Computed values

Compound; Space group; System; Theory; Remark; Isotropic ¹⁷O hyperfine coupling a [MHz]; Axial ¹⁷O hyperfine coupling b (A∥ = a + 2b) [MHz]
monoclinic HfO₂; P2₁/c; niobium-sulfur pair (Nb_Hf–S_O), charge -1, spin 1, on the O site with 3 Hf at a mean 2.08 Å, about C1 symmetry, nucleus: O with 3 Hf at 2.12 to 2.23 Å and 1 Nb at 2.24 Å, 2.24 Å from the atom with the most spin; r2SCAN on HSE06 geometries; in a test radical the isotropic part was over 25% off the all-electron value; -1.48; 1.47
alpha-Al₂O₃; R3̄c; substitutional ruthenium on the aluminum site, charge +1, spin 1, about C1 symmetry, nucleus: O with 3 Al at 1.87 to 2.01 Å and 1 Ru at 1.93 Å, 1.93 Å from the atom with the most spin; r2SCAN on HSE06 geometries; in a test radical the isotropic part was over 25% off the all-electron value; -7.37; -5.46